Simulation summary

Task: estimate the PBE0-D3(BJ)//ωB97X-D3(BJ) result for the gas-phase ion-pair formation e⁻ + Ta(O)Me2 → Ta(O)Me⁺ + CH3⁻ + e⁻ (remark: not checked against measurements).
Answer: 0 K thermochemical threshold energy 10.70 eV

Task: estimate the PBE0-D3(BJ)//ωB97X-D3(BJ) result for the gas-phase dissociative electron attachment e⁻ + GaMe(AsH3) → Ga(AsH3)⁻ + CH3 (remark: not checked against measurements).
Answer: 0 K thermochemical threshold energy 1.99 eV

Q: What does PBE0-D3(BJ)//ωB97X-D3(BJ) give for dissociative attachment (e + SnF → Sn⁻ + F, gas phase) (remark: not checked against measurements)?
A: The 0 K thermochemical threshold energy is 3.57 eV.

Q: What does CCSD(T)//ωB97X-D3(BJ) give for the reaction ReO2(NH2)(g) + e⁻ → ReO2⁺(g) + NH2(g) + 2e⁻ (remark: not checked against measurements; some of this molecule's thresholds have a large triples correction; a ground state's spin is unsure)?
A: The 0 K thermochemical threshold energy is 13.86 eV.